First-principles data

MACE-MPA-0 (machine-learned potential) predicts that BaIn6Al2 in P4/mmm (remark: doubtful: it relaxed to a cell whose proportions differ from the given one's by over 8%) has a shear modulus (Hill average) of 4.46 GPa, a Young's modulus (Hill average) of 12.82 GPa, an elastic constant C11 of 45.66 GPa, an elastic constant C12 of 27.79 GPa, an elastic constant C13 of 30.40 GPa and an elastic constant C33 of 43.68 GPa. PBEsol gives HgZnSSe in Pm a shear modulus (Hill average) of 20.82 GPa, a Young's modulus (Hill average) of 56.08 GPa, a Poisson's ratio (Hill average) of 0.347, a longitudinal speed of sound in a polycrystal of 3.663 km/s, a transverse speed of sound in a polycrystal of 1.774 km/s and an elastic Debye temperature of 206.8 K. PET-OMat-S (machine-learned potential) gives Pt3Ni7 in C2/m a shear modulus (Hill average) of 85.32 GPa, a Young's modulus (Hill average) of 225.7 GPa, a Poisson's ratio (Hill average) of 0.323, a longitudinal speed of sound in a polycrystal of 4.937 km/s, a transverse speed of sound in a polycrystal of 2.525 km/s and an elastic Debye temperature of 364.2 K. HSE06 gives Ba3YHf2O9 in P-3m1 a shear modulus (Hill average) of 78.98 GPa, a Young's modulus (Hill average) of 199.8 GPa, an elastic constant C11 of 242.3 GPa, an elastic constant C12 of 85.48 GPa, an elastic constant C13 of 98.22 GPa and an elastic constant C33 of 228.4 GPa. PET-OMat-S (machine-learned potential) gives Y3CoTe in P21/m a shear modulus (Hill average) of 28.98 GPa, a Young's modulus (Hill average) of 74.13 GPa, a Poisson's ratio (Hill average) of 0.279, a longitudinal speed of sound in a polycrystal of 4.032 km/s, a transverse speed of sound in a polycrystal of 2.233 km/s and an elastic Debye temperature of 250.3 K. PET-MAD-S 1.6 (machine-learned potential) predicts that Sc2SbSe in Pmmn has a shear modulus (Hill average) of 44.41 GPa, a Young's modulus (Hill average) of 111.7 GPa, a Poisson's ratio (Hill average) of 0.257, a longitudinal speed of sound in a polycrystal of 5.137 km/s, a transverse speed of sound in a polycrystal of 2.938 km/s and an elastic Debye temperature of 339.5 K. PET-OMat-S (machine-learned potential) predicts that NbMo3Co3 in P-6m2 has a shear modulus (Hill average) of 115.2 GPa, a Young's modulus (Hill average) of 295.0 GPa, a highest zone-centre vibration of the computed cell of 334.2 cm⁻¹, an energy of mixing from Mo4Co3 and Nb4Co3 in the P6/mmm structure of -16.45 meV/atom, a Poisson's ratio (Hill average) of 0.281 and a longitudinal speed of sound in a polycrystal of 6.246 km/s. PET-OMat-S+D3(BJ) (machine-learned potential) gives Ga4Al4Te3SeS4 in P3m1 a shear modulus (Hill average) of 16.55 GPa, a Young's modulus (Hill average) of 41.54 GPa, an elastic constant C11 of 87.71 GPa, an elastic constant C12 of 21.72 GPa, an elastic constant C13 of 10.05 GPa and an elastic constant C33 of 31.08 GPa. PBEsol predicts that Ca4AuAgN2 in Amm2 has a shear modulus (Hill average) of 35.80 GPa, a Young's modulus (Hill average) of 90.04 GPa, a Poisson's ratio (Hill average) of 0.258, a longitudinal speed of sound in a polycrystal of 4.553 km/s, a transverse speed of sound in a polycrystal of 2.601 km/s and an elastic Debye temperature of 320.6 K. PBEsol predicts that BaIrGeO6 in P312 (remark: not the ground state; doubtful) has a shear modulus (Hill average) of 37.44 GPa, a Young's modulus (Hill average) of 99.80 GPa, an elastic constant C11 of 204.1 GPa, an elastic constant C12 of 108.5 GPa, an elastic constant C13 of 57.00 GPa and an elastic constant C33 of 111.2 GPa. MACE-MPA-0 (machine-learned potential) gives Y6CoNiTe2 in Pm a shear modulus (Hill average) of 25.03 GPa, a Young's modulus (Hill average) of 64.82 GPa, a highest zone-centre vibration of the computed cell of 159.7 cm⁻¹, an energy of mixing from Y3CoTe and Y3NiTe in the P21/m structure of 0.830 meV/atom, a Poisson's ratio (Hill average) of 0.295 and a longitudinal speed of sound in a polycrystal of 3.869 km/s. PET-MAD-S 1.6 (machine-learned potential) predicts that Cs2ZnSi in Cmcm has a shear modulus (Hill average) of 7.07 GPa, a Young's modulus (Hill average) of 18.41 GPa, a Poisson's ratio (Hill average) of 0.303, a longitudinal speed of sound in a polycrystal of 2.518 km/s, a transverse speed of sound in a polycrystal of 1.338 km/s and an elastic Debye temperature of 132.7 K. PET-OMat-S (machine-learned potential) predicts that Mn2FePtNiPd7 in Cm has a shear modulus (Hill average) of 62.86 GPa, a Young's modulus (Hill average) of 165.8 GPa, a highest zone-centre vibration of the computed cell of 229.9 cm⁻¹, an energy of mixing from Mn2FePtNi8 and Mn2FePtPd8 in the Cm structure of 13.52 meV/atom, a Poisson's ratio (Hill average) of 0.319 and a longitudinal speed of sound in a polycrystal of 4.625 km/s. PET-OMat-S (machine-learned potential) predicts that ZnCu2Al2Te6 in P1 has a shear modulus (Hill average) of 11.00 GPa, a Young's modulus (Hill average) of 29.47 GPa, a highest zone-centre vibration of the computed cell of 302.3 cm⁻¹, an energy of mixing from Zn3Al2Te6 and Cu3Al2Te6 in the R3 structure of 9.997 meV/atom, a Poisson's ratio (Hill average) of 0.340 and a longitudinal speed of sound in a polycrystal of 2.949 km/s. PBEsol gives Ag2GaBO4 in I-4 a shear modulus (Hill average) of 24.38 GPa, a Young's modulus (Hill average) of 69.46 GPa, an elastic constant C11 of 204.2 GPa, an elastic constant C12 of 137.0 GPa and an elastic constant C13 of 135.1 GPa. SevenNet-l3i5 (machine-learned potential) predicts that Mg6LaCu2 in P4/mmm has a shear modulus (Hill average) of 14.08 GPa, a Young's modulus (Hill average) of 38.30 GPa, an elastic constant C11 of 58.61 GPa, an elastic constant C12 of 38.06 GPa, an elastic constant C13 of 38.89 GPa and an elastic constant C33 of 62.66 GPa. PBEsol gives Tl2PbI4 in C2/m a shear modulus (Hill average) of 3.54 GPa, a Young's modulus (Hill average) of 9.48 GPa, a Poisson's ratio (Hill average) of 0.337, a longitudinal speed of sound in a polycrystal of 1.517 km/s and a transverse speed of sound in a polycrystal of 0.752 km/s. vdW-DF2 predicts that AlInSe2 in Cm has a shear modulus (Hill average) of 11.97 GPa, a Young's modulus (Hill average) of 30.43 GPa, an energy of mixing from InSe and AlSe in the R3m structure of -12.88 meV/atom and a Poisson's ratio (Hill average) of 0.272. PET-OMat-S (machine-learned potential) gives Cd3ZnTe3Se in Cm a shear modulus (Hill average) of 15.73 GPa, a Young's modulus (Hill average) of 41.52 GPa, a highest zone-centre vibration of the computed cell of 178.3 cm⁻¹, an energy of mixing from Cd3ZnTe4 and Cd3ZnSe4 in the I-42m structure of 6.770 meV/atom, a Poisson's ratio (Hill average) of 0.320 and a longitudinal speed of sound in a polycrystal of 3.300 km/s. SevenNet-l3i5 (machine-learned potential) gives GaSn2Bi in I-42d a shear modulus (Hill average) of 6.30 GPa, a Young's modulus (Hill average) of 17.58 GPa, an elastic constant C11 of 36.01 GPa, an elastic constant C12 of 23.53 GPa, an elastic constant C13 of 24.82 GPa and an elastic constant C33 of 36.05 GPa. SevenNet-l3i5 (machine-learned potential) gives Zn4STeSe2 in Pm a shear modulus (Hill average) of 20.20 GPa, a Young's modulus (Hill average) of 54.08 GPa, a highest zone-centre vibration of the computed cell of 284.1 cm⁻¹, an energy of mixing from Zn4STe3 and Zn4SSe3 in the R3m structure of 10.78 meV/atom, a Poisson's ratio (Hill average) of 0.339 and a longitudinal speed of sound in a polycrystal of 4.085 km/s. SevenNet-l3i5 (machine-learned potential) gives Mg4ZnSTe4 in P1 a shear modulus (Hill average) of 15.41 GPa, a Young's modulus (Hill average) of 40.49 GPa, a highest zone-centre vibration of the computed cell of 286.5 cm⁻¹, a Poisson's ratio (Hill average) of 0.314, a longitudinal speed of sound in a polycrystal of 3.885 km/s and a transverse speed of sound in a polycrystal of 2.023 km/s. PET-OMat-S (machine-learned potential) predicts that Cr2InCl6 in P-31m has a shear modulus (Hill average) of 7.68 GPa, a Young's modulus (Hill average) of 20.43 GPa, an elastic constant C11 of 40.68 GPa, an elastic constant C12 of 19.94 GPa, an elastic constant C13 of 13.67 GPa and an elastic constant C33 of 20.31 GPa. PET-MAD-S 1.6 (machine-learned potential) gives Nb8As3P5 in Pmm2 a shear modulus (Hill average) of 95.45 GPa, a Young's modulus (Hill average) of 240.1 GPa and a Poisson's ratio (Hill average) of 0.258.